Formula & Space group & Case & Method & Result \\
\hline
LiVSe2 & R3m & Mg substituting for V, 1 in 7 & PBEsol+DMFT & largest lasting moment of a d shell in the paramagnet 1.359 μB; largest instantaneous moment of a d shell 2.212 μB \\
KSeO4F & P-1 & - & HSE & theoretical band gap 5.26 eV \\